H at the Σ7(321)[-111] symmetric tilt GB in bcc W, at interstitial sites, 1.06 atoms nm⁻² of solute | r²SCAN | nearest-neighbor H-W distance (shortest): 1.91 Å | QTAIM (Bader) atomic charge of the H solute: -0.49 e | change in grain boundary normal expansion with respect to the clean boundary: 0.02 Å